B3LYP-D4/C-PCM gives the oxidation of GeH2(SiH3)–SiH3 (SiGe model cluster) at the Ge–Si bond by CH3COOOH(aq) (3 further explicit waters, etchant at 1 mol/L, one-step oxidation) (remark: this method missed its lab check; ωB97M-V's barriers for Ge and SiGe are far above those from measured etch rates) a Gibbs energy change at 25 °C on going from the structure at the foot of the ωB97M-V barrier to the one at its top of 104.7 kJ/mol.
RPBE ΔSCF on r²SCAN+rVV10 geometries predicts that a C atom (in C8H20N2Si; bonded to 2 H, N and C; one of 4 alike) of reacted SiH2(NEt2)2 (split into C8H20N2Si (on Ru) and 2 × H (on Ru)) on clean Ru(0001) surface (coverage 0.63 per nm²) (remark: its lab check passed, but had no case like this; other products may be lower) has an E_B(C 1s) (E_F = 0, calibrated to one experimental line) of 285.19 eV.
r²SCAN + T-matrix and Boltzmann transport predicts that scandium at the carbon position (ScC) in β-silicon carbide (charge +3, Sc relaxed off the site, like an interstitial beside a vacancy, no free-carrier scattering, 1e20 defects/cm³) (remark: this method missed its lab check on dopants that give free carriers; the defect's scattering is probably a little low; rough, as an atom is too loosely held to be harmonic) has a κ_L (300 K, defect IFC perturbation only) of 165 W m-1 K-1.
HSE predicts that mercury at the silicon position (HgSi) in alpha-quartz silica (in its lowest form at each charge) (remark: a doubtful state; depends on the cell's size; not checked against measurements) has a d(E_T − E_V)/dp, 0/-1 level of -127 meV/GPa and a shift per unit pressure of the (0/-1) trap depth measured from the conduction band edge, E_C − E_T of 232 meV/GPa.
optB88-vdW//rev-vdW-DF2 predicts that the (110) surface of HfSi (Pnma) (outer planes as cut: Hf/Hf/Si/Si at depths of 0.0/0.5/0.9/1.2 Å, axes: 6.9 × 3.8 × 5.2 Å) (remark: not checked against measurements) has a surface formation energy (at mid-range chemical potentials) of 2.39 J m⁻².
HSE06 on r²SCAN geometries gives a Ga atom (bonded to 4 O; 3.91 Å from the defect) at interstitial H (charge -1; as H on metal; nearest metals Zn at 1.7 Å, Zn at 1.7 Å, Zn at 2.4 Å, Zn at 3.1 Å and In at 3.1 Å) in amorphous In-Ga-Zn oxide (In:Ga:Zn = 1:3:2) (remark: such values missed their lab check; a learned potential made the glass; usually not the lowest form at this charge) a C_Q(⁷¹Ga) of 16.5 MHz.
r²SCAN gives Se on Si's site in zinc-blende SiGe (F-43m) (an ordered alloy, charge 0) (remark: such values missed their lab check; one k-point can split like atoms by about 0.3 eV) a mean Ge 2p BE shift vs. defect-free bulk in the initial-state approximation (3 atoms 2.6 Å from the defect centre, lower-valued of 2 groups at this distance) of 0.27 eV and an initial-state Ge 2p core-level binding energy shift relative to the pristine crystal for an atom 2.6 Å from the defect center (higher value of 2 inequivalent site types at that distance) of 0.47 eV.
r²SCAN ΔSCF on r²SCAN+rVV10 geometries gives a Si atom (in Cl3Si; bonded to 3 Cl, and to 2 O of the surface) of reacted SiCl4 (split into Cl3Si (on Hf and O) and Cl (on Hf)) on hydroxylated monoclinic HfO2(-111), with 2.3 terminal OH and 2.3 bridging OH per nm² (coverage 0.76 per nm²) (remark: not checked against measurements; other products may be lower) a Si 2p3/2 XPS peak shift in binding energy, referenced to Si with 4 bonded Cl neighbours in SiCl4 vapour of -1.67 eV, a Si 2p3/2 CLS in the initial-state approximation, relative to Si bonded to 4 Cl in an isolated SiCl4 molecule of -0.46 eV and a final-state relaxation contribution to the Si 2p3/2 chemical shift from silicon bonded to 4 chlorine atoms in the free SiCl4 molecule of -1.21 eV.
r²SCAN with semicore states gives a Zn atom (bonded to 4 O at 1.88 to 2.00 Å) in amorphous InGaZnO4 of low density (5.24 g/cm³) (defect-free, quenched sample 1) (remark: such values missed their lab check; a learned potential made the glass) a ⁶⁷Zn quadrupole coupling constant (C_Q) of -15.1 MHz.
r²SCAN+rVV10 gives a gain peak (mostly the scissor of NH2 bonded to Si) in the infrared difference spectrum (after less before, reacting groups only, field normal to the surface, 20 cm-1 line width) of the step N-H* + MoO2Cl2 → N-MoO2Cl* + HCl on dimerized Si(100)-(2×1) slab with one Si–NH2 and one Si–H bond per dimer (all Si–NH2 on the same side of the row) (1.2 nm² cell) (remark: not checked against measurements; this method's intensities are noisy on Si and Ge, and weak ones by twofold or more; the product may have lower forms) a gain in integrated IR intensity per cell, taken as that of one line of matching height of 5.3 km/mol.
GGA-PBEsol gives polar orthorhombic (Pca21) Hf0.75Zr0.25O2 with Sr on 6.25% of the cation sites and compensating vacancies on 3.12% of the O sites (stress-free, one quasi-random Hf23Zr7Sr2O62 cell, single domain, axis 1 the long one and 3 along the polarization as counted from fluorite) (remark: not checked against measurements) an elastic constant C44 of 83 GPa, an elastic constant C55 of 75 GPa and an elastic constant C66 of 103 GPa.
r²SCAN+rVV10 predicts that Cd-substituted ZnO in the layered hexagonal phase, kept flat, with Cd at 4.17% cation-site occupancy (stress-free, one quasi-random Zn46Cd2O48 cell) has an average effective coordination number of Zn of 4.4, an average bond length of Zn of 2.025 Å, an average effective coordination number of Cd of 4.8, an average bond length of Cd of 2.204 Å, an average effective coordination number of O of 4.4 and an average bond length of O of 2.030 Å.
RPBE//rev-vdW-DF2 gives adsorbed Al(CH3)3 on the aluminum-terminated (001) surface of θ-phase CuAl2 already carrying 6.8 CH3 per square nanometer (1.46 nm² cell) (remark: the same calculation in rev-vdW-DF2 missed its lab check on clean surfaces; the surface itself rearranges; it binds differently on the clean surface) an adsorption energy relative to that on the clean surface (positive = destabilized) of 0.43 eV.
PBE0-D3(BJ) gives the gas-phase reaction Mg(OtBu)2 → Mg(OtBu) + OtBu a R(Mg-O_LG) in the reactant, LG = leaving group of 1.758 Å, a sum of Wiberg-Mayer bond orders to the leaving ligand of 0.31, a relaxed force constant of the bond that breaks of 364 N/m, a QTAIM charge of the leaving ligand in the reactant of -0.88 e and a ΔE_elec for dissociation into unrelaxed fragments of 386 kJ/mol.
HSE06 + Boltzmann transport with a constant mean free path gives LuPt2B (P6222, no. 180) (r2SCAN structure) (remark: not checked against measurements) a transverse orbital magnetoresistance Δρ/ρ at Bλ = 100 T nm (averaged over three axes) of 2.6 %, a transverse orbital magnetoresistance Δρ/ρ at Bλ = 1000 T nm (averaged over three axes) of 110 %, a longitudinal Lorentz-force magnetoresistance Δρ/ρ_0 (three-axis mean, B × mean free path = 100 T nm) of 0.71 % and a longitudinal Lorentz-force magnetoresistance Δρ/ρ_0 (three-axis mean, B × mean free path = 1000 T nm) of 15 %.
ωB97M-V/SMD//B3LYP-D4 gives the Si-N cleavage reaction in silicon nitride wet etching by aqueous HF2⁻ (model cluster Si(NHSiH3)(NH2)2-NHSiH3) (3 further explicit waters, etchant at 1 mol/L, associative path) (remark: this method missed its lab check; in ωB97M-V/SMD it lies below a neighboring minimum, so is no barrier from that side) a ΔG(separated reactants → H-transfer TS3) at 25 °C of 40.6 kJ/mol.
ωB97X-D3(BJ) gives gaseous ZnEtI (name: ethyliodozinc) a zero-point energy E_ZP of 1.791 eV.
r²SCAN+rVV10 predicts that layered hexagonal (held flat) Al0.75Sc0.25N with La on 16.7% of the cation sites (clamped to the wurtzite phase's (0001) plane at -2% biaxial strain, one quasi-random Al28Sc12La8N48 cell) has a cell volume divided by the number of cation sites of 25.50 Å3, a lattice parameter ratio c/a of 1.644 and an average in-plane stress (positive = tensile, negative = compressive) of -10.4 GPa.
PBEsol on rescaled r²SCAN geometries gives a freestanding 1.35-nm-thick (110)-oriented thin film of tungsten (Im-3m, no. 229) (6 atomic layers) (remark: this method missed its lab check on elements' work functions) an electron work function of 4.90 eV.
transition-state theory on rev-vdW-DF2//r²SCAN+rVV10 predicts that tetrakis(dimethylamido)hafnium adsorbed on a full inhibitor layer of butanal (bound by butanal → C4H7O* + H*; 3.8 per nm²), less one molecule per cell, on bare (001) face of TiSi2 in the C54 structure (Strukturbericht notation) (1.57 nm² cell) (remark: not checked against measurements; the inhibitors move aside, over an unknown barrier; the slab has a lower form; with estimated vibrations) has an E_a(molecular desorption, 250 °C) in the Arrhenius rate law of 0.90 eV, a log10[k_des,mol (s⁻¹)] at 150 °C of 8.4, a log10[k_des,mol (s⁻¹)] at 250 °C of 10.5 and a log10[k_des,mol (s⁻¹)] at 350 °C of 11.8.
r²SCAN on HSE06 geometries gives a tin–vacancy defect pair (SnIn–VIn) in bixbyite indium oxide (charge -1, spin 1/2, on the In site with 6 O at a mean 2.18 Å and the In site with 6 O at a mean 2.19 Å, about C1 symmetry, nucleus: In with 6 O at 2.08 to 2.28 Å, 2.28 Å from the atom with the most spin) (remark: this charge is never the stable one; the isotropic part lacks core polarization) an A_iso(¹¹⁵In) of -123 MHz and an anisotropic ¹¹⁵In hyperfine interaction constant b (A∥ = a + 2b) of -1.52 MHz.
ωB97M-V//ωB97X-D3(BJ) gives gas-phase elimination of atomic chlorine from GeFCl⁺ yielding GeF⁺ (remark: not checked against measurements) an energy of dissociation at 0 K of 0.93 eV.
ωB97M-V/SMD//B3LYP-D4 predicts that the splitting of the Ge–H bond in GeH(GeH3)2–H (a cluster mimicking Ge) by molecular water under aqueous conditions (3 further explicit waters, in pure water, direct path with no adduct) (remark: this method missed its lab check) has a reactant complex (RC) electronic energy relative to infinitely separated reactants of -24.0 kJ/mol, an electronic energy of the transition state relative to the separated reactants (Ge-O forms, Ge-H breaks and 4 H transfers) of 150.5 kJ/mol and a relative electronic energy of the product complex (separated reactants set to zero) of -2.9 kJ/mol.
r²SCAN gives an In atom (bonded to 5 O; 3.93 Å from the defect) at an O vacancy (charge +2; the missing O was bonded to 3 In and 1 Zn; nearest metals Zn at 2.3 Å, In at 2.3 Å, In at 2.4 Å, In at 2.7 Å and Zn at 3.1 Å) in a-In–Ga–Zn–O with cation ratio In:Ga:Zn = 10:1:1 (remark: not checked against measurements; a learned potential made the glass; without the cell's charged background, about 0.2 eV higher per unit of positive charge; with the core hole its sign may differ) an initial-state In 1s core-level binding energy shift relative to the In average in the defect-free film of 0.27 eV and an In 1s binding energy shift in the initial-state approximation, relative to the same atom without the defect of 0.11 eV.